Calculated properties

Calculations on a Ge substitutional on Al (GeAl) (site 1 of 2) in In₂GaAl₃Sb₆ in Pmm2, No. 25 (1 out of 6) with MS0 (remark: doubtful: it includes the strain energy of another functional's geometry) yield a ΔE_sub of 1.28 eV.
Calculations on the (11-20) surface of InZnVF6 in P312 (10.7 Å film) with DFT (r2SCAN) yield an E_vac − E_VBM of 5.47 eV.
Calculations on the (100) surface of CrB-type ScSi in Cmcm (5.9 Å film) with DFT (LDA) yield a DOS within ~0.2 eV of E_F of 1.193 states/eV per atom.
Calculations on a Cu substitutional on Zn (CuZn) in LiZnCl₃ in Cmc2₁, No. 36 (1 out of 6) with PBEsol+D3(BJ) yield a net μ_spin per cell of 1 μB and a maximum site-projected spin moment of 0.472 μB.
With r2SCAN+D3(BJ), we obtain for Ca₂Au₃Bi in P6/mmm, No. 191 (remark: doubtful) a DOS within ~0.4 eV of E_F of 0.335 states/eV per atom.
With WC, we obtain for the (100) surface of PtAu in Cmmm (6.9 Å film) (remark: doubtful: it includes the strain energy of another functional's geometry) a γ_surf of 2.03 J/m².
Calculations on a (112̄0) surface slab of BaLa₃ (approximately 11 Å thick, with Eu on the outermost Ba sites) with HSE12s yield a DOS within ~0.2 eV of E_F of 1.376 states/eV per atom, a spin polarization around the Fermi energy of -0.49 % and a maximum site-projected spin moment of 7.215 μB.
With DFT (r2SCAN), we obtain for the (100) surface of LuPtAl in Pnma (10.0 Å film) an average nearest-neighbour interatomic distance of 2.635 angstrom, a geometric slab thickness excluding atomic radii of 9.273 angstrom and a shortest interatomic distance of 2.521 angstrom.